First-principles data

[HSE06-D3(BJ) on r2SCAN+rVV10 geometries] parallel bilayer of CdI2-type ZnBr2 on PtSe2 sliding from AbC AbC to AbC BcA stacking, sites lettered from the bottom, anions in capitals, strained to a common lattice (remark: not checked against measurements): change in the electrostatic potential jump, upper minus lower vacuum = -53.2 mV, out-of-plane 2D switchable polarisation (magnitude of ΔPz/2) = 0.236 pC/m
[DFT (LDA)] SnSSe (S-Sn-Se from the bottom) on HfSe2 bilayer sliding from AbC AcB to AbC BaC stacking, sites lettered from the bottom, anions in capitals, strained to a common lattice (remark: not checked against measurements; rough, as the gap is nearly or fully closed): change in the electrostatic potential jump, upper minus lower vacuum = -159.2 mV, out-of-plane 2D switchable polarisation (magnitude of ΔPz/2) = 0.705 pC/m, interlayer sliding barrier, starting from the AbC AcB stacking = 23.86 meV per unit cell, energy barrier per unit area for interlayer sliding away from AbC AcB stacking = 2.028 meV Å⁻², interlayer sliding barrier, starting from the AbC BaC stacking = 9.61 meV per unit cell, maximum restoring shear stress for interlayer sliding away from AbC AcB stacking = 446 MPa
[HSE06-D3(BJ) on r2SCAN+rVV10 geometries] antiparallel CdI2 bilayer undergoing an interlayer translation from the AbC AcB to the AbC BaC registry, sites lettered from the bottom, anions in capitals (remark: not checked against measurements): change in the electrostatic potential jump, upper minus lower vacuum = -6.5 mV, out-of-plane 2D switchable polarisation (magnitude of ΔPz/2) = 0.029 pC/m
[HSE06-D3(BJ) on r2SCAN+rVV10 geometries] PtSSe-on-PtS2 bilayer, with the PtSSe layer ordered Se-Pt-S upward, going from AbC AbC to AbC BcA stacking by sliding, sites lettered from the bottom, anions in capitals, strained to a common lattice (remark: not checked against measurements): change in the electrostatic potential jump, upper minus lower vacuum = -41.7 mV, out-of-plane 2D switchable polarisation (magnitude of ΔPz/2) = 0.185 pC/m